Computed values

| Formula | Symmetry | System | Functional | Remark | Result |
|---|---|---|---|---|---|
| Si2Cl6 adsorbed on Si-terminated ZrSi2(021) (axes c < a < b) | - | - | detailed balance with unit sticking on optB88-vdW//rev-vdW-DF2 | the same calculation in rev-vdW-DF2 missed its lab check on binding energies | log10(k_d/s⁻¹) for desorption at 200 °C 10.3; log10(k_d/s⁻¹) for desorption at 300 °C 11.4; log10(k_d/s⁻¹) for desorption at 400 °C 12.1 |
| low quartz (silica) | - | complex formed by fluorine in an interstitial position and a phosphorus dopant on a silicon site, charge +1, spin 1/2, about C1 symmetry, nucleus: O with 2 Si at 1.60 to 1.61 Å, 2.58 Å from the atom with the most spin | DD-PBE0 on HSE06 geometries | HSE06, which gave the structure, may spread the hole too far | isotropic ¹⁷O HFCC -8.22 MHz; ¹⁷O axial hyperfine parameter b with A∥ = a + 2b -4.50 MHz; nuclear quadrupole coupling constant of ¹⁷O -5.50 MHz; ∫(ρ↑ − ρ↓) dV over the atom's Voronoi cell 0.022 electrons |
| InGaZnO4 with an amorphous structure | - | Ga atom (bonded to 4 O; 2.47 Å from the defect) at interstitial H (charge -1; as a hydroxyl; nearest metals Ga at 2.5 Å, Ga at 2.5 Å, Zn at 2.6 Å, Zn at 3.0 Å and In at 3.3 Å) | r²SCAN | such values missed their lab check; a learned potential made the glass; it may ionize in a larger cell; metals trap two of the electrons, and in HSE06 such forms are almost never as stable as charge +1; includes a lasting rearrangement of the glass; the sign means little, as η is near 1 | NQCC C_Q for Ga-71 -26.3 MHz; asymmetry parameter η of the electric field gradient tensor 0.90 |
| Ru(0001)-(2×2) with 0.25 ML of O in hcp sites | - | surface Ru atom (bonded to 9 Ru, and to O of the adsorbate; 1.2 Å below the adsorbate-free surface's top heavy atom) beside intact adsorbed EtCOOH, surface coverage 0.99 nm⁻² | PBEsol ΔSCF on r2SCAN+rVV10 geometries | its lab check passed, but had no case like this | Fermi-referenced Ru 3d5/2 XPS binding energy calibrated to a single measured peak 279.80 eV; Ru 3d5/2 relative binding energy (substrate line set to zero) -0.19 eV |
| the gas-phase dissociation BCl2(NEt2) → BCl2 + NEt2 | - | - | ωB97M-V//ωB97X-D3(BJ) | not checked against measurements | dissociation energy at 0 K 5.42 eV |
| gas-phase EI fragmentation RhOI + e⁻ → [RhI]⁺ + O + 2e⁻ | - | - | CCSD(T)//ωB97X-D3(BJ) | not checked against measurements; some of this molecule's thresholds have a large triples correction; includes a large, rough spin-orbit shift; a ground state's spin is unsure | thermochemical onset at 0 K 12.12 eV |
| the gas-phase abstraction MoH2Cp2 + CH3 → MoHCp2 + CH4 | - | - | r2SCAN-D4//ωB97X-D3(BJ) | the same calculation in ωB97M-V missed its lab check on activation energies | enthalpy barrier at 298 K with respect to the free reactants on the doublet potential energy surface 0.6 kJ mol⁻¹ |
| zinc-blende GaAs | F-43m | interstitial Na, charge +1 | HSE06 | - | Na self-force constant (same in all directions) 6.0 eV/Å² |
| amorphous InGaZnO_x (In/Ga/Zn molar ratio 1/3/6) | - | Zn atom (bonded to 4 O; 2.75 Å from the defect) at an O vacancy holding two H (charge +2; as one H on metal and a hydroxyl; the missing O was bonded to 1 Ga and 3 Zn; nearest metals Ga at 1.8 Å, Zn at 2.1 Å, Zn at 2.3 Å, Zn at 2.8 Å and Zn at 3.3 Å) | HSE06 on r2SCAN geometries | such values missed their lab check; a learned potential made the glass; the structure isn't a minimum in HSE06 | ⁶⁷Zn quadrupolar coupling constant C_Q 19.8 MHz |
| AlSb | F-43m | Ga on Al's site, neutral | r2SCAN + T-matrix and Boltzmann transport | this method missed its lab check | defect density threshold for 10% suppression of κ_ph at T = 300 K 2.4e+19 per cm³; defect density threshold for 50% suppression of κ_ph at T = 300 K 3.7e+20 per cm³ |
| Ti2ZrO | Cmmm, no. 65 | r2SCAN-relaxed structure, c < a < b | r2SCAN + Boltzmann transport with a constant relaxation time | this method missed its lab check on Hall coefficients for a constant mean free path; the mean Hall coefficient's sign depends on the scattering that is assumed | ordinary Hall coefficient R_0 at 295 K in a weak field parallel to a (negative for electron-like carriers) -1.31 ×10⁻¹⁰ m³/C; ordinary low-field Hall coefficient R_H for B ∥ b at 295 K (negative for electrons) 4.74 ×10⁻¹⁰ m³/C; weak-field ordinary Hall constant at 295 K for a c-axis field (positive if hole-like) -1.79 ×10⁻¹⁰ m³/C; ordinary ⟨R_H⟩ (295 K, B → 0, orientation average) 0.544 ×10⁻¹⁰ m³/C |
| clean RuAl(110) slab | - | O atom (bonded to Mo, and to Al and Ru of the surface) of intact adsorbed MoO2Cl2, surface coverage 1.00 nm⁻² | r2SCAN ΔSCF on r2SCAN+rVV10 geometries | its lab check passed, but had no case like this; partly dissociated, with a bond stretched by over 18%; at best metastable, as a reacted form is lower | Fermi-referenced O 1s XPS binding energy calibrated to a single measured peak 530.13 eV |
| 4H-silicon carbide | P63mc, no. 186 | phosphorus in an interstitial position, 4H, q = +3 | HSE06 | from a small supercell, whose images affect the defect strongly | nearest-neighbor P–C distance (3 C atoms) 1.81 Å; P–C stretching force constant for the 3 nearest C neighbors 11.1 eV/Å²; nearest-neighbor P–Si distance (3 Si atoms) 2.33 Å; P–Si stretching force constant for the 3 nearest Si neighbors 8.7 eV/Å²; phosphorus–silicon separation for the 4th to 6th closest neighbouring silicon atoms 2.36 Å; P–Si stretching force constant for the 4th to 6th nearest Si atoms 9.9 eV/Å² |
| alpha-aluminum oxide | R-3c, no. 167 | carbon in an interstitial position, charge +1, spin 1/2, about C1 symmetry, nucleus: O with 4 Al at 1.86 to 1.91 Å, 2.36 Å from the atom with the most spin | HSE06 | this charge is never the stable one | ¹⁷O A-tensor eigenvalue of smallest magnitude -9.66 MHz; principal component of A(¹⁷O) with the second-largest magnitude -10.2 MHz; ¹⁷O A-tensor eigenvalue of largest magnitude -20.9 MHz; core contribution to the ¹⁷O Fermi contact term 2.29 MHz |
| clean (010) face of orthorhombic NiSi (Pnma, shortest axis b) | - | intact adsorbed ZnMe2, surface coverage 0.89 nm⁻² | r2SCAN on r2SCAN+rVV10 geometries | the thin slab distorts; the surface is metastable, as it has a lower form; at best metastable, as a reacted form is lower | surface work function in the presence of the adsorbate 4.57 eV |
| Si (Fd-3m) doped with 0.781 at.% substitutional Al (3.9×10²⁰ cm⁻³) | - | periodically repeated neutral dopants, lattice constants fixed at the undoped r2SCAN values, no SOC | r²SCAN | not checked against measurements | free-hole count per dopant 1 |
| wz-AlN with In on 16.7% of all cation sites, ordered into alternate cation layers along c | - | Al40In8N48 cell at its equilibrium lattice parameters | HSE06 | - | static dielectric constant perpendicular to c at fixed strain 8.35; low-frequency dielectric constant for E ∥ c, clamped cell 9.52 |
| gas-phase EI fragmentation HfOBr2 + e⁻ → [HfOBr]⁺ + Br + 2e⁻ | - | - | CCSD(T)//ωB97X-D3(BJ) | not checked against measurements | thermochemical onset at 0 K 11.89 eV |
| monoclinic hafnia | P21/c, no. 14 | nitrogen dopant on an oxygen site, O sublattice position coordinated by 3 Hf atoms, mean separation 2.08 Å, total spin magnetization 0 μB (charge state +1), 1 μB (charge state 0) | r²SCAN | one charge is never the lowest (negative U); a lower electronic state was found; such values missed their lab check | reorganisation energy λ for q = +1, starting at the q = 0 equilibrium geometry 1.49 eV |
| threefold-coordinated As with a dangling bond (bonded to one Al, one Ga and one In) near the interface of Al2O3 on As-terminated (001) In0.5Ga0.5As | - | 1.0 Å into the In0.5Ga0.5As from interface 2, the lower As-terminated (001) face of In0.5Ga0.5As against Al2O3, total charge 0, reaction: As-H + H2O → As-OH + H2 | r2SCAN+rVV10 | one path at one site in one model; an end point may not be fully relaxed; the end is hardly a minimum; more than one step, with one saddle converged; not checked against measurements | activation energy of the reverse reaction 0.02 eV |
| Si vacancy near the interface of SiO2 on 4H-SiC(11-20) | - | 3.8 Å into the 4H-SiC from interface 2, at a site bonded to 4 C, Fermi level at the VBM of 4H-SiC, against Si | HSE06 | one site in one model; not checked against measurements | formation energy for a defect charge of -1 9.49 eV; formation energy for a defect charge of -2 11.79 eV; formation energy for a defect charge of -3 14.60 eV; formation energy for a defect charge of -4 17.97 eV |
| interstitially incorporated H close to where the SiO2 film meets the Si(001) substrate in model 2 | - | 5.3 Å from interface 1 in a-SiO2, bonded to 1 O for q = +1 and to 1 Si for q = -1 | HSE06 | one site in one model; one charge is only metastable; this method missed its lab check | ε(+1/0) − E_VBM, Si 1.43 eV; (+1/0) charge transition level below the CBM of Si -0.30 eV; +1/0 trap level above the valence band edge of amorphous SiO2 5.19 eV; CTL (+1/0) depth below the a-SiO2 CBM 2.28 eV |
| gas-phase DEA reaction NiCl(NH2) + e⁻ → Ni(NH2) + Cl⁻ | - | - | ωB97M-V//ωB97X-D3(BJ) | not checked against measurements | thermochemical onset at 0 K 0.61 eV |
| Mn_4 cluster on graphene | - | lowest-energy flat-lying configuration | r2SCAN+rVV10 | - | shortest Mn-Mn distance in the cluster 2.67 Å; distance to the nearest surface C atom 2.51 Å; Σq_Bader over the cluster atoms 1.35 e; cluster-projected net spin moment, Hirshfeld scheme 0.0 μB; cluster–substrate binding energy excluding the relaxation of the detached cluster (positive = bound) 1.29 eV |